| Compound | Space group | Case | Theory | DOS within ~0.4 eV of E_F [states/eV per atom] |
|---|---|---|---|---|
| Mg3Ag7Ga2 | I4/mmm | neutral missing Ga atom (v(Ga)), simulation box of 24 atoms | HLE17 | 0.285 |
| Sc4Sb3Se | Cmmm | Nb on the Sb site (Nb(Sb)) (site 1 of 2), 1/12 substitution | HSE | 0.275 |